Computed values

Crystal, Space group, Theory, Result
CuAs, #194, r²SCAN, average Bader volume of Cu 11.8 Å³; average Bader volume of As 19.8 Å³
Li6Rh2O7, P-1, r²SCAN, average Bader volume of Li 3.1 Å³; average Bader volume of Rh 10.8 Å³; average Bader volume of O 14.3 Å³
KNa2Ag3Cl6, C2/m, r2SCAN+rVV10, average Bader volume of K 18.6 Å³; average Bader volume of Na 9.3 Å³; average Bader volume of Ag 19.8 Å³; average Bader volume of Cl 28.9 Å³
Mn₃Au₁₁, #12, r²SCAN, average Bader volume of Mn 11.1 Å³; average Bader volume of Au 18.6 Å³
C₂₈H₂₂Cl₄O₄, #2, r2SCAN+rVV10, average Bader volume of C 9.1 Å³; average Bader volume of H 5.8 Å³; average Bader volume of O 15.5 Å³; average Bader volume of Cl 29.4 Å³
C7H7IO, Pca21, r2SCAN+rVV10, average Bader volume of C 10.5 Å³; average Bader volume of H 6.5 Å³; average Bader volume of O 13.6 Å³; average Bader volume of I 48.2 Å³
V₂Ni₃, #63, r²SCAN, average Bader volume of V 9.9 Å³; average Bader volume of Ni 12.6 Å³
C₁₀H₈Cl₄N₂Zn, #2, r2SCAN+rVV10, average Bader volume of N 13.4 Å³; average Bader volume of H 5.9 Å³; average Bader volume of Zn 12.0 Å³; average Bader volume of C 10.4 Å³; average Bader volume of Cl 31.3 Å³
Mg₁₄TiVO₁₆, #123, r2SCAN+U, average Bader volume of Mg 4.5 Å³; average Bader volume of Ti 9.5 Å³; average Bader volume of V 9.4 Å³; average Bader volume of O 13.9 Å³
Ba₂Pd₂Ga, #15, r²SCAN, average Bader volume of Ba 27.7 Å³; average Bader volume of Pd 26.5 Å³; average Bader volume of Ga 24.2 Å³
V₂P₃O₁₀, #11, r2SCAN+U, average Bader volume of V 8.9 Å³; average Bader volume of P 2.8 Å³; average Bader volume of O 14.5 Å³
Ba₂Pt₈Ge, #38, r²SCAN, average Bader volume of Ba 22.3 Å³; average Bader volume of Pt 20.0 Å³; average Bader volume of Ge 13.9 Å³
ordered CrSBr₀.₅Cl₀.₅, #25, r2SCAN+rVV10, average Bader volume of Cr 9.6 Å³; average Bader volume of S 22.8 Å³; average Bader volume of Br 33.1 Å³; average Bader volume of Cl 28.4 Å³
La₂YPt₄Ga₃, #115, r²SCAN, average Bader volume of La 21.9 Å³; average Bader volume of Y 15.2 Å³; average Bader volume of Pt 25.7 Å³; average Bader volume of Ga 15.8 Å³
YMn₂PaO₈, #5, r2SCAN+U, average Bader volume of Y 11.9 Å³; average Bader volume of Mn 6.9 Å³; average Bader volume of Pa 15.1 Å³; average Bader volume of O 11.9 Å³
Pd6AuIn2, C2/m, r²SCAN, average Bader volume of Pd 16.4 Å³; average Bader volume of Au 18.2 Å³; average Bader volume of In 14.8 Å³
Zr3TiSn2, Ibam, r²SCAN, average Bader volume of Zr 18.3 Å³; average Bader volume of Ti 15.0 Å³; average Bader volume of Sn 31.4 Å³
Zr₂FePtBi₂, #122, r²SCAN, average Bader volume of Zr 15.7 Å³; average Bader volume of Fe 16.8 Å³; average Bader volume of Pt 25.4 Å³; average Bader volume of Bi 27.3 Å³
SrGe₇P₁₂, #148, r²SCAN, average Bader volume of Sr 22.5 Å³; average Bader volume of Ge 16.5 Å³; average Bader volume of P 24.3 Å³
Zr₂NiSiP, #194, r²SCAN, average Bader volume of Zr 13.7 Å³; average Bader volume of Ni 14.9 Å³; average Bader volume of Si 17.3 Å³; average Bader volume of P 23.5 Å³
K4SnBr6, R-3c, r2SCAN+rVV10, average Bader volume of K 22.3 Å³; average Bader volume of Sn 22.3 Å³; average Bader volume of Br 42.2 Å³
VMo₄Cr, #123, r²SCAN, average Bader volume of V 10.7 Å³; average Bader volume of Mo 16.2 Å³; average Bader volume of Cr 11.7 Å³
Pd₄Si, #125, r²SCAN, average Bader volume of Pd 16.5 Å³; average Bader volume of Si 9.2 Å³
CrCo2Pt3, Cmmm, r²SCAN, average Bader volume of Cr 9.8 Å³; average Bader volume of Co 10.2 Å³; average Bader volume of Pt 17.5 Å³